| Compound | Theory | Remark | Result |
|---|---|---|---|
| a-Ge39Te54Se7 (at.%) | r2SCAN+rVV10 | a learned potential made the glass | mass density ρm 5.327 g/cm3; modulus of elasticity 23.5 GPa; mean coordination 2.78; average bond distance 2.659 angstrom; formation energy per atom (E_form) 0.0323 eV per atom |
| amorphous Ga10Si8Se69.7Te12.3 | a learned potential | - | ρ_mass 4.252 g/cm3; total atomic number density 32.03 atoms/nm³; mean coordination number ⟨r⟩ 2.409 |
| a-Al2O3–SiO2–K2O–SrO (25 mol% Al2O3, 50 mol% SiO2, 17.9 mol% K2O, 7.1 mol% SrO) | r2SCAN+rVV10 | a learned potential made the glass | mass density ρm 2.525 g/cm3; modulus of elasticity 56.9 GPa; avg. CN of cations 4.96; average bond distance 2.193 angstrom; formation energy per atom (E_form) -3.00 eV per atom |
| amorphous Si69Ca31 oxynitride with 58% N | r2SCAN+rVV10 | a learned potential made the glass | mass density ρm 2.905 g/cm3; modulus of elasticity 131 GPa; avg. CN of cations 4.63; average bond distance 2.021 angstrom; formation energy per atom (E_form) -2.00 eV per atom |
| a-Ge28Te60Se12 (at.%) | r2SCAN+rVV10 | a learned potential made the glass | mass density ρm 5.223 g/cm3; modulus of elasticity 19.9 GPa; mean coordination 2.61; average bond distance 2.623 angstrom; formation energy per atom (E_form) 0.0151 eV per atom |
| a-Si21Te74Se5 (at.%) | r2SCAN+rVV10 | a learned potential made the glass | mass density ρm 4.849 g/cm3; modulus of elasticity 17.3 GPa; mean coordination 2.48; average bond distance 2.608 angstrom; formation energy per atom (E_form) 0.0201 eV per atom |
| a-Si0.69Ta0.31O1.17N0.66 | a learned potential | - | ρ_mass 4.385 g/cm3; total atomic number density 72.21 atoms/nm³; cation coordination number (average) 4.333 |
| Fe56Ta10Si16P18 metallic glass (at.%) | r²SCAN | a learned potential made the glass | mass density ρm 7.937 g/cm3; mean coordination 11.6; average bond distance 2.582 angstrom; formation energy per atom (E_form) -0.183 eV per atom |